Simulation summary

1. low-density a-InGaZnO$_{4}$ (ρ = 5.53 g/cm³), O atom (of a hydroxyl; neighbours In at 2.09 Å (which has 5 O), In at 2.14 Å (6 O), In at 2.52 Å (7 O); H at 0.996 Å; 1.0 Å from the defect) at interstitial H (charge +1; as a hydroxyl; nearest metals Zn at 2.5 Å, In at 2.6 Å, In at 2.6 Å, In at 2.7 Å and Ga at 2.9 Å): r²SCAN ΔSCF (remark: a learned potential made the glass; without the cell's charged background, about 0.2 eV higher per unit of positive charge) E$_{B}$(O 1s) − ⟨E$_{B}$(O 1s, defect-free film)⟩ 0.99 eV
2. single Co adatom on the Ru_0.75Sn_0.25 top layer of Ru(0001): r²SCAN+rVV10 (remark: not checked against measurements; the slab's magnetism may be an artefact; the added element's arrangement is assumed) activation energy for adatom hopping along the easiest direction 0.729 eV
3. SiH3(NMe2) adsorbed on fluorinated wurtzite ZnO(10-10), with 11.9 F per nm², coverage 0.75 per nm², reacted: split into SiC2H8N (on O) and H (on Zn), 1 Si-H bond opened: rev-vdW-DF2//r²SCAN+rVV10 (remark: not checked against measurements; the surface is metastable, as it has a lower form; other products may be lower) E$_{ads}$ for reactive adsorption from the gas phase (negative if exothermic) -1.28 eV
4. a free-standing (100) film of 9 cation layers cut from anatase (I41/amd) TiO2, bare: one-shot HSE06 on r²SCAN+rVV10 orbitals and geometries (remark: not checked against measurements) surface energy per unit area (mean of both faces) 0.71 J/m²
5. cristobalite-like germanium(IV) selenide (space group I-42d), C$_\text{Ge}$ defect: HSE06 nearest-neighbor C-Se distance (charge state 0) 1.97 Å, off-center displacement of C (charge state 0) 0.03 Å, nearest-neighbor C-Se distance (charge state -2) 1.98 Å, off-center displacement of C (charge state -2) 0.04 Å
6. Σ43 (335)[1-10] symmetric tilt grain boundary in fcc Ag: PBEsol (remark: the same calculation in r2SCAN missed its lab check; a lower structure may exist; may depend on the cell's size) grain boundary energy per unit area 0.471 J/m²
7. gas-phase reaction GaEt3(NHMe2) → GaEt3 + HNMe2: ωB97M(2)//PBE0-D3(BJ) (remark: this method missed its lab check) ΔH$_{diss}$(298 K) of the bond 88.6 kJ mol⁻¹
8. clean GaN(0001)-(2×2) with Ga adatoms, neutral Be atom on Ga's site, 1.05 nm² slab cell: r²SCAN+rVV10 (remark: the polar slab has an unscreened field) Bader charge of the Be atom (in an adatom's place) 1.23 e, Bader charge of the Be atom (in the top atomic layer (a threefold site)) 1.73 e, Bader charge of the Be atom (in the third atomic layer) 1.73 e, Bader charge of the Be atom (in the fifth atomic layer) 1.73 e
9. an isolated pair of neutral Ti and Au atoms, lowest electronic state found, head-on collision, by centre-of-mass energy: scalar-relativistic ωB97M-V (remark: not checked against measurements) distance of closest approach at 1000 eV 0.641 Å, distance of closest approach at 3000 eV 0.4569 Å
10. AlN (aluminium nitride) (space group P6$_{3}$mc), substitutional Ca on the Al site at the (10-10) IDB*, q = -1: HSE06 on r²SCAN geometries (remark: not checked against measurements) E$_{seg}$ at the site nearest the fault plane, negative for binding -0.130 eV
11. an O vacancy holding one H in amorphous In-W oxide (In:W = 14:1), charge -1, with H bonded to W at 1.76 Å, W at 2.11 Å, and 2.30 Å from the nearest O: r2SCAN (remark: a learned potential made the glass; this method's wavenumbers just missed their lab check) highest-frequency H vibrational mode (harmonic) 1751 cm⁻¹, net atomic charge of H from Bader analysis -0.42 e
12. 3C-SiC (F-43m) with N on 3.7% of the Si sites (1.8×10²¹ cm⁻³), periodic array of neutral dopants, at the undoped r2SCAN lattice, site symmetry 3m, no spin-orbit coupling: HSE06 on r²SCAN geometries (remark: not checked against measurements) supercell magnetic moment per dopant atom 1 Bohr magnetons, N local moment 0.21 Bohr magnetons, contribution of N's neighbours to the magnetic moment 0.29 Bohr magnetons
13. amorphous Si$_{3}$N$_{4}$ with 4.3 NH$_{2}$ and 4.3 NH per 100 Å² of surface, RuO4 adsorbed on a full inhibitor layer of trichloro(propyl)silane (bound by Si(nPr)Cl3 + H* → SiC3H7Cl2* + HCl; 2.6 per nm²), less one molecule per cell,, lateral cell area: 1.16 nm²: transition-state theory on HSE06-D3(BJ)//r²SCAN+rVV10 (remark: not checked against measurements; one patch of a glass that a learned potential made; the slab has a lower form; with estimated vibrations) Arrhenius desorption activation energy of the intact molecule at 250 °C 0.38 eV, common logarithm of k$_{des}$ in s⁻¹ for the molecularly adsorbed species leaving intact at 150 °C 10.8, common logarithm of k$_{des}$ in s⁻¹ for the molecularly adsorbed species leaving intact at 250 °C 11.7, common logarithm of k$_{des}$ in s⁻¹ for the molecularly adsorbed species leaving intact at 350 °C 12.3
14. reaction C6H6* → cyclo[CCHCHCHCHCH]* + H* on Ru/Si-terminated CsCl-type RuSi(110): harmonic transition-state theory on rev-vdW-DF2 (remark: this method missed its lab check on barriers; the barrier may be too low, as DFT didn't follow the whole path) log10 of the forward rate coefficient in s⁻¹ at 200 °C 3.2, log10 of the forward rate coefficient in s⁻¹ at 300 °C 5.1, log10 of the forward rate coefficient in s⁻¹ at 400 °C 6.4, common logarithm of the rate constant of the back reaction in s⁻¹ per site, at 300 °C and unit coverages 6.7, log10 of the reactive sticking probability at 300 °C -5.5
15. amorphous HfO$_{2}$ with 6.7×10¹⁴ OH/cm², reaction O-H* + HfCl4 → O-HfCl3* + HCl at a full inhibitor layer of aniline (bound by aniline + OH* → C6H6N* + H2O; 4.2 per nm²), lateral cell area: 1.19 nm²: r²SCAN+rVV10 (remark: one patch of a glass that a learned potential made) Bader charge of the reacting H atom at the transition state 0.52 e, Bader charge of the reacting Hf atom at the transition state 2.54 e, Bader charge of the reacting Cl atom at the transition state -0.63 e
16. Mg-doped wurtzite ZnO with Mg on 33.3% of cation sites, (0001) epitaxial film, biaxial strain of -2%, alloy modelled by one Zn$_{32}$Mg$_{16}$O$_{48}$ SQS, spatially uniform P reversal passing through hexagonal BN-like layers: LDA (remark: the same calculation in r2SCAN+rVV10 missed its lab check; real films switch at far lower fields) E$_{c}$,int from the path's maximum slope, forward direction 38.8 MV/cm, intrinsic switching field from the maximum slope of the energy path, backward 38.2 MV/cm
17. NH$_{2}$OH(aq) + In(OH)$_{2}$(OIn(OH)$_{2}$(H$_{2}$O))(H$_{2}$O)(aq) → In(OH)$_{2}$(ONH$_{2}$)(H$_{2}$O)(aq) + In(OH)$_{3}$(H$_{2}$O)(aq), solutes in molecular (undissociated) form, 1 M in pure water, implicit solvation only: r²SCAN-D4/SMD//B3LYP-D4 (remark: checked against only a few measurements) free energy of reaction ΔG$_{r}$ (T = 25 °C) 20.6 kJ mol⁻¹
18. the gas-phase reaction GeCl2(NH2)2 → GeCl(NH2)2 + Cl: ωB97M(2)//PBE0-D3(BJ) ΔH$_{diss}$(298 K) of the bond 405.1 kJ mol⁻¹
19. free-standing (211) slab of antipolar orthorhombic (Pbca) ZrO$_{2}$ with 5 cation layers, H$_{2}$O adsorbed on both surfaces at 8 per 91 Å² each, indexed to lattice parameters 10.1, 5.3 and 5.1 Å: r²SCAN on r²SCAN+rVV10 geometries (remark: not checked against measurements) E$_{rel}$ w.r.t. monoclinic P21/c bulk and H$_{2}$O(g) at 0 K -46.7 meV per cation, E$_{rel}$ of the parent crystal (reference: bulk monoclinic P21/c) 39.8 meV per cation
20. PS$_{2}$ → PS + S (gas phase): CCSD(T)//ωB97X-D3(BJ) (remark: not checked against measurements) D_0 3.07 eV
21. RhCl(PF3)2 adsorbed on Rh(111) precovered with 5.1 H per nm², 1.57 nm² cell: rev-vdW-DF2 (remark: it may split as it lands) shortest bond from adsorbate Rh to surface Rh 2.53 Å, closest Cl(ads)–Rh(surf) contact 2.38 Å, closest P(ads)–Rh(surf) contact 2.23 Å, Rh-Cl bond length of the adsorbed species 2.40 Å, d$_{max}$(Rh-P) within the adsorbate 2.42 Å, d$_{max}$(F-P) within the adsorbate 1.65 Å
22. gaseous Ir(MeCp)(C2H4)2⁻, doublet, anion of: bis(ethylene)(methylcyclopentadienyl)iridium: ωB97X-D3(BJ) (remark: the ion is at best metastable) zero-point energy 5.893 eV
23. aqueous cleavage of the Si-F bond of Si(OSiH3)(OH)2-F (a cluster model of fluorinated SiO2) by acid hydrolysis with H3O⁺, 3 additional explicit H₂O, etchant at 1 mol L⁻¹, associative reaction path: DLPNO-CCSD(T)/CBS//B3LYP-D4 plus ωB97M-V/SMD solvation (remark: this method missed its lab check; probably too high, as the hydronium must stay beside the bond) Gibbs free energy barrier at 25 °C (largest rise from the reactants or any preceding minimum) 112.6 kJ mol⁻¹, log10 of the per-bond transition state theory rate in s⁻¹ at 25 °C in 1 M etchant -6.9
24. AuAl$_{2}$ (gold dialuminide) (space group Fm-3m), F bound to the Al vacancy, nearest neighbors of F: 1 Al: PBEsol on rescaled r²SCAN geometries (remark: not checked against measurements) vacancy trapping energy of interstitial fluorine neglecting zero-point energy (positive when trapping is favorable) 0.89 eV
25. CF$_{4}$ on an amorphous SiO$_{2}$ film surface with [OH] = 4.1 nm⁻², non-dissociative adsorption, θ = 0.69 nm⁻²: rev-vdW-DF2//r²SCAN+rVV10 (remark: the same calculation in r2SCAN+rVV10 missed its lab check; one small patch, and a learned potential made the glass; the surface is metastable, as it has a lower form) binding energy to the surface (negative if bound) -0.27 eV
26. Al- and Nb-codoped o-HfO$_{2}$ (Pca2₁), Al at 6.25% and Nb at 6.25% of the cation sublattice, fully relaxed, one Hf$_{28}$Al$_{2}$Nb$_{2}$O$_{64}$ special quasirandom structure (SQS), single-domain, x_1 along the long axis and x_3 along P, with P referenced to fluorite: HSE06 (remark: not checked against measurements) d$_{33}$ -2.1 pm/V, d$_{31}$ -10.2 pm/V, d$_{32}$ -1.1 pm/V, d$_{15}$ -8.8 pm/V, d$_{24}$ 6.3 pm/V, piezoelectric strain coefficient d33,f of a laterally clamped film, along c -4.20 pm/V
27. BF$_{3}$ on Si(100)-(2×1) with each dimer atom capped by a single F, non-dissociative adsorption, θ = 0.85 nm⁻²: r²SCAN+rVV10 substrate deformation energy E$_{def}$,sub 0.07 eV, deformation energy of the adsorbate 0.02 eV, interaction energy between the deformed adsorbate and the deformed surface -0.52 eV, nonlocal dispersion component of E$_{ads}$ -0.22 eV, ΔZPE_ads 0.02 eV, ω$_{max}$ of the adsorbate (harmonic) 1485 cm⁻¹
28. the aqueous conversion of [B(O2)(OH)3]²⁻ (tetrahedral, singlet, ligand bound by 1 O) to [BO(O2)(OH)]²⁻ (trigonal planar, singlet, ligand bound by 1 O), balanced by liquid water; ligand, in any protonation state: peroxide: r²SCAN-D4/SMD//B3LYP-D4 with no outer waters (remark: not checked against measurements) standard ΔG at 25 °C -3.0 kJ mol⁻¹
29. the gas-phase dissociation Ge(NH2)⁻ → Ge + NH2⁻: ωB97M-V//ωB97X-D3(BJ) (remark: not checked against measurements; an atom's spin-orbit lowering may be too small) dissociation energy D_0 3.11 eV
30. homogeneous gas reaction Zn(C$_{2}$H$_{5}$)$_{2}$ + OH → Zn(C$_{2}$H$_{4}$)(C$_{2}$H$_{5}$) + H$_{2}$O (abstraction route): transition-state theory with Eckart tunneling on r²SCAN-D4//ωB97X-D3(BJ) (remark: in ωB97M-V at 300 °C it's limited by collisions, so only an upper bound; overstated, as the saddle lies below the reactants) log10 of the high-pressure-limit rate constant (cm³ molecule⁻¹ s⁻¹) at 100 °C -9.2, log10 of the high-pressure-limit rate constant (cm³ molecule⁻¹ s⁻¹) at 200 °C -9.2, log10 of the high-pressure-limit rate constant (cm³ molecule⁻¹ s⁻¹) at 300 °C -9.2, log10 of the high-pressure-limit rate constant (cm³ molecule⁻¹ s⁻¹) at 400 °C -9.1
31. CHCCHCCH(ads) → CHCCH(ads) + CHC(ads) on Mo(110): harmonic transition-state theory on r²SCAN+rVV10//rev-vdW-DF2 (remark: the same calculation in rev-vdW-DF2 missed its lab check on barriers; the barrier may be too low, as DFT didn't follow the whole path) log10 of the forward rate coefficient in s⁻¹ at 200 °C 2.7, log10 of the forward rate coefficient in s⁻¹ at 300 °C 4.5, log10 of the forward rate coefficient in s⁻¹ at 400 °C 5.8, common logarithm of the rate constant of the back reaction in s⁻¹ per site, at 300 °C and unit coverages 0.0
32. polar orthorhombic (Pca21) ZrO2 with Al on 3.12% of the cation sites, Sc on 3.12% of the cation sites and compensating vacancies on 1.56% of the O sites, stress-free, one quasi-random Zr30AlScO63 cell, uniform polarization reversal through the tetragonal structure: HSE06 on r²SCAN+rVV10 geometries (remark: not checked against measurements) barrier height for polarization switching 37.7 meV per formula unit